DFT results

| Compound | Case | Functional | Remark | Zn(attacked)–O(leaving) distance [angstrom] | Zn–O distance (attacked atom to the molecule's O) [angstrom] | r(O_mol···H_transferred) [angstrom] | O(leaving)–H(transferred) distance [angstrom] |
|---|---|---|---|---|---|---|---|
| amorphous Zn2SiO4 network | reaction Zn-O + CH3OH → Zn-OCH3 + H-O of one molecule with one Zn-O bond, representative site with a 2.01 Å Zn–O bond, target Zn bound to 4 O, leaving O bound to 1 Si and 3 Zn inclined at 95°, 123° and 135° to the bond, initial state with the molecule adjacent | r2SCAN+rVV10 | a learned potential made the glass; other bonds change too | 3.02 | 3.14 | 0.97 | 5.39 |